First-principles data

* bare W(110), surface W atom (bonded to H and 10 W, and to Si of the adsorbate; 0.1 Å above the adsorbate-free surface's top heavy atom) beside reacted SiH(NMe2)3 (split into C6H18N3Si (on W) and H (on W)), coverage 0.88 per nm²: r²SCAN on r²SCAN+rVV10 geometries (remark: other products may be lower) ground-state QTAIM charge of W 0.17 e, Bader charge on W in the core-hole state, including the charge of the hole -0.47 e